First-principles data

Task: estimate the r2SCAN result for YZnSn (10-14) (P6_3/mmc, No. 194).
Answer: surface energy per unit area 1.04 J m⁻²

Q: What does r2SCAN give for Sc5As4Te (Immm, No. 71)?
A: The net magnetic moment μ is 0.00 μ_B/atom.

Task: estimate the r2SCAN result for Y4CuTe3 (Cmmm).
Answer: crystal density 5.90 g/cm^3, energy above the lowest-energy combination of other phases 50 meV per atom, cohesive energy 4.61 eV/atom and total DOS at the Fermi energy 0.72 per eV per atom

Q: What does r2SCAN give for Pd5BiSe2 (I4/mmm, No. 139)?
A: The net magnetic moment μ is 0.00 μ_B/atom.

Q: What does HSE06 give for Ag8V7ReF48 (R-3, No. 148)?
A: The theoretical VBM–CBM gap is 1.28 eV.

Q: What does HSEsol give for Li2Cd2W2O9 (P-3c1, No. 165)?
A: The theoretical VBM–CBM gap is 3.87 eV.

Q: What does r²SCAN+rVV10 give for SrCd3O4 (201) (Cmmm, No. 65)?
A: The semilocal electron affinity χ = E_vac − EC is 3.88 eV and the ionization energy (IE) calculated with a semilocal XC functional is 4.54 eV.

Task: estimate the HSE06 result for Ag2MgGeO4 (Pc).
Answer: net magnetic moment μ 0.00 μ_B/atom

Q: What does r2SCAN give for arsenopyrite-type RhP2 (P21/c)?
A: The incompressibility is 181 GPa.

Task: estimate the the study of a defect (r²SCAN+rVV10, along one configuration coordinate) result for Cu_Mg in ordered MgSe0.75S0.25 (R3m, No. 160).
Answer: full width at half height of the defect luminescence band at room temperature 0.33 eV and HR factor of the defect 9.3

Q: What does r2SCAN give for D022 NbPd3 (111) (I4/mmm, No. 139)?
A: The WF is 4.47 eV.

Q: What does r2SCAN give for the (10-1) surface of Zr6Sb2N (C2/m)?
A: The surface energy per unit area is 1.72 J m⁻².